First-principles data

Crystal  Space group  Theory  Remark  Result
Al1 As1 Ga1 Sb1  Cm, #8  LAK  doubtful: it includes the strain energy of another functional's geometry  E$_{f}$ -0.3 eV atom⁻¹
Mg4ZnSe5  I4/m  MACE-MPA-0 (machine-learned potential)  -  volume 21 Å^3/atom